At the DFT-PBE level, Nb2WMoO8 (C2/m, #12) ((100) in-plane biaxial strain of +1.6%) shows a volume of 11.8 A^3/atom.